Simulation summary

* TiV4Mo in F-43m, #216, +0.8% uniaxial strain parallel to [001]: GGA-PBEsol density 6.839 g/cm³, mean distance to the nearest neighbour 2.595 Å, shortest distance from V to its first shell of neighbours 2.452 Å, longest distance from V to its first shell of neighbours 2.471 Å, mean transverse strain -0.322 %
* AgIn4 in I4/mmm: r²SCAN density 7.865 g/cm³, mean distance to the nearest neighbour 3.114 Å, lattice constant a 3.257 Å, lattice constant c 22.58 Å, mean distance from the Ag site to its 12 nearest neighbours 3.098 Å
* LaPd3Se4 in Pm-3n, -0.75% biaxial strain in the (110) plane: GGA-PBE density 7.152 g/cm³, mean distance to the nearest neighbour 2.582 Å, shortest distance from Se to its first shell of neighbours 2.512 Å, longest distance from Se to its first shell of neighbours 2.517 Å, strain normal to the (110) plane 0.895 %
* HfZr3O8 in Immm, #71: GGA-PBE density 6.169 g/cm³, mean distance to the nearest neighbour 2.109 Å, lattice constant a 6.515 Å, lattice constant b 6.920 Å, lattice constant c 6.928 Å, mean distance from the Zr site to its 6 nearest neighbours 2.116 Å
* V2TaWC4 in C2/m: GGA-PBEsol density 10.98 g/cm³, mean distance to the nearest neighbour 2.090 Å, lattice constant a 9.946 Å, lattice constant b 3.022 Å, lattice constant c 5.261 Å, β of the conventional cell 99.97 °
* Ga2AlBAs4 in R3m, #160: GGA-PBEsol density 4.838 g/cm³, mean distance to the nearest neighbour 2.307 Å, lattice constant a 3.856 Å, lattice constant c 38.13 Å, mean distance from the As site to its first shell of neighbours 2.365 Å
* Fe2Pt3Co3 in P4mm: GGA-PBEsol density 14.48 g/cm³, mean distance to the nearest neighbour 2.513 Å, lattice constant a 3.734 Å, lattice constant c 7.188 Å, mean distance from the Co site to its 12 nearest neighbours 2.552 Å
* AlCNi3 in Pm-3m, #221: GGA-PBE density 6.656 g/cm³, mean distance to the nearest neighbour 2.042 Å, lattice constant a 3.772 Å, mean distance from the Al site to its 12 nearest neighbours 2.667 Å